GGA-PBEsol gives the Be$_{\mathrm{Sn}}$ defect in SnS$_{2}$ in #141 (1/8 substitution) a unit-cell parameter c of 9.998 Å, an average nearest-neighbor distance at the 6-coordinate dopant site of 2.416 Å and a change in average atomic volume of -0.693 %.